Computed values

r²SCAN + harmonic transition-state theory predicts that a C dangling bond (backed by three Si) near the interface of SiO2 on the polar faces of 4H-SiC (0.8 Å into the 4H-SiC from interface 2, the C face, (000-1), of 4H-SiC against SiO2, total charge -1, reaction: C-H + H in a bond of the channel → bare C + H2) (remark: one path at one site in one model; only H's modes are counted; no tunnelling; the same calculation in HSE06 missed its lab check) has a forward kinetic isotope effect, kH/kD, at 125 °C of 5.8, a forward kinetic isotope effect, kH/kD, at 400 °C of 2.8, a ratio of reverse rate constants for H and D, kr(H)/kr(D), at 125 °C of 3.4 and a ratio of reverse rate constants for H and D, kr(H)/kr(D), at 400 °C of 2.4.
ωB97M-V//ωB97X-D3(BJ) gives the gas-phase dissociative ionization e⁻ + Zr(OiPr)3 → Zr(OiPr)2⁺ + OiPr + 2 e⁻ (remark: not checked against measurements) a thermochemical reaction threshold ΔE(0 K) of 10.77 eV.
ωB97M-V/SMD//B3LYP-D4 predicts that the aqueous cleavage of the B-O bond of B(OH)2-OSi(OH)3 (a cluster model of borosilicate glass) by water (helped by acetic acid) (3 additional explicit water molecules, 1 M etchant, associative mechanism) (remark: this method missed its lab check) has a Δ‡G at 25 °C (greatest increase from the reactants or any preceding local minimum) of 46.8 kJ/mol, a per-bond log10 TST rate (rate in s⁻¹) for 1 M etchant at T = 25 °C of 4.6 and a decimal logarithm of the second-order Eyring rate coefficient per bond in dm³ mol⁻¹ s⁻¹ at 25 °C and infinite dilution of 4.6.
optB88-vdW//rev-vdW-DF2 gives the H-transfer step from adsorbed CH3CHCH3 to the W(110) surface, CH3CHCH3* → CH3CCH3* + H* (remark: the same calculation in rev-vdW-DF2 missed its lab check) an ETS − EIS, with the adsorbed reactant as initial state of 0.54 eV.